First-principles data

With v2-sregTM, we obtain for La2CuSi2 (space group C2/m) an electronic density of states near the Fermi level (within about 0.4 eV) of 0.619 states/eV per atom.
Calculations on Hg4Zn2Se3Te2S (space group Cm) with PET-MAD-S 1.6 (machine-learned potential) yield an average volume per atom of 28.5 A^3/atom.